Simulation summary

* AlY (Cmcm): r2SCAN+rVV10 (remark: the magnetic order is undecided) largest atomic magnetic moment 0.16 μB, saturation magnetization 0.10 T, absolute spin polarisation at the Fermi level 22 %
* VMnO4 (Cmcm): r2SCAN+U largest atomic magnetic moment 3.28 μB, saturation magnetization 0.00 T, energy by which FM order is favored over the best competing order -8 meV per magnetic atom
* PdMnTe4 (C2/m): r2SCAN+rVV10 largest atomic magnetic moment 3.71 μB, saturation magnetization 0.00 T, absolute spin polarisation at the Fermi level 0.00 %, energy by which FM order is favored over the best competing order -7 meV per magnetic atom
* Cu2TlO2 (Pbcm): r²SCAN largest atomic magnetic moment 0.57 μB, saturation magnetization 0.00 T, energy by which FM order is favored over the best competing order -4 meV per magnetic atom
* IrNiMg2O6 (R3): r2SCAN+U largest atomic magnetic moment 1.56 μB, saturation magnetization 0.11 T, energy by which FM order is favored over the best competing order -164 meV per magnetic atom
* double perovskite RuNiNd2O6: r²SCAN (remark: 4f moments left out) largest atomic magnetic moment 1.58 μB, saturation magnetization 0.00 T, energy by which FM order is favored over the best competing order -23 meV per magnetic atom
* RuSn11O24 (Pmmm): r²SCAN largest atomic magnetic moment 1.18 μB, saturation magnetization 0.00 T, energy by which FM order is favored over the best competing order -3 meV per magnetic atom
* Co2Sm3Ge3 (Cmcm): r²SCAN (remark: 4f moments left out) largest atomic magnetic moment 1.43 μB, saturation magnetization 0.00 T, absolute spin polarisation at the Fermi level 0.00 %, energy by which FM order is favored over the best competing order -9 meV per magnetic atom
* NiFeSb4 (P2_1/c): r²SCAN largest atomic magnetic moment 1.53 μB, saturation magnetization 0.00 T, absolute spin polarisation at the Fermi level 0.00 %, energy by which FM order is favored over the best competing order -64 meV per magnetic atom
* Ti5Mn3Li4O16 (Pm): r2SCAN+U (remark: the magnetic order is undecided) largest atomic magnetic moment 3.99 μB, saturation magnetization 0.19 T, energy by which FM order is favored over the best competing order -36 meV per magnetic atom
* Sc3MoN4 (P2/c): HSE06 largest atomic magnetic moment 1.16 μB, saturation magnetization 0.00 T
* Al4Mn3 (Immm): revTPSS largest atomic magnetic moment 2.40 μB, saturation magnetization 0.00 T, absolute spin polarisation at the Fermi level 0.00 %, energy by which FM order is favored over the best competing order -21 meV per magnetic atom